Calculated properties

LaMg2TaN4 (Pmn2_1, No. 31) by DFT (r2SCAN) => isochoric specific heat capacity (298 K) 0.355 J/(g K)